1. P at the Σ7 (21-30)[0001] symmetric tilt grain boundary in hcp Ru, substituting on the most compressed Ru site, one solute atom per 0.61 nm²: r²SCAN (remark: this method missed its lab check) energy change on moving the solute from a substitutional site in bulk Ru to the segregation site -2.09 eV